Computed values

| Formula | Symmetry | System | Method | Remark | Result |
|---|---|---|---|---|---|
| CoPdAu2Sn4 | C2/m | (010) surface, 10.3 Å film | TASK | - | density of electronic states g(E) within roughly 0.2 eV on either side of the Fermi level 0.563 states/eV per atom |
| ScHf2Si2 | P4/mbm | (100) surface, 14.0 Å film | r2SCAN+SOC | - | calculated band gap 0.00 eV |
| Ta2CrCo | P4/mmm | - | PET-OMat-S (machine-learned potential) | - | V/N 14.5 Å3/atom |
| CaLa2CSn | P2/m | - | MS-PBEl | - | density of electronic states g(E) within roughly 0.4 eV on either side of the Fermi level 0.302 states/eV per atom |
| Co1 Cu3 | C2/m | (010) surface, 4.9 Å thin film | r²SCAN | - | magnetization M 0.49 μ_B/atom |
| B4 Mn2 Ta1 | Immm | (010) surface, 6.2 Å thin film | PBEsol+DMFT | - | largest persistent d-electron local moment in the paramagnet 2.869 Bohr magnetons; largest instantaneous d-shell magnetic moment 3.189 Bohr magnetons |
| As1 Ca1 Cu1 | I41md | - | r²SCAN | - | density of electronic states g(E) within roughly 0.2 eV on either side of the Fermi level 0.240 states/eV per atom |
| As1 Ba2 Hg1 Sb1 | P21/m | - | HSE | - | shortest interatomic contact 2.570 Å |
| Ag7In | Fm-3m | - | r²SCAN | - | a-axis length 8.289 Å |
| Ga3 La1 | C2/m | (001) surface, 13.9 Å thin film | r²SCAN | - | surface energy γ 1.01 J m-2 |
| InMnF3 | C2/m | (100) surface, 10.8 Å film | r²SCAN | not the ground state | maximum site-projected spin moment 4.365 Bohr magnetons |
| As1 B2 P1 | Cm | Se at the P position, biaxial ε∥ = +1.2% in (10-10) ({211} in cubic indices), 1/9 substitution | GGA-PBEsol | - | a-axis length 5.691 Å; b 3.327 Å; c 5.756 Å; doped-site bond distance d_avg, averaged over the 4 nearest neighbours 2.124 Å; ΔV_atom/V_atom 0.287 % |
| In4 O9 Sr3 | R32 | - | r²SCAN | - | V/N 14.8 Å3/atom |
| Sn1 Te8 Zr3 | P63mc | neutral Zr self-interstitial, 24-atom supercell | GGA-PBEsol | - | density of electronic states g(E) within roughly 0.4 eV on either side of the Fermi level 0.416 states/eV per atom |
| Al2 Li4 S7 Se1 Tl2 | P1 | - | B1WC | doubtful: it includes the strain energy of another functional's geometry | ΔE_mix vs. I-4 Li2TlAlSe4 and I-4 Li2TlAlS4 1.714 meV/atom |
| Co1 Ir1 Ti4 | P4/mmm | W at the Ti position (next to 4 Co, 1 Ir and 9 Ti), substitution level 1/16 | optB86b-vdW | - | density of electronic states g(E) within roughly 0.4 eV on either side of the Fermi level 0.737 states/eV per atom; spin polarization P close to the Fermi level 0.12 %; total magnetic moment per cell 0.487 Bohr magnetons; maximum site-projected spin moment 0.167 Bohr magnetons |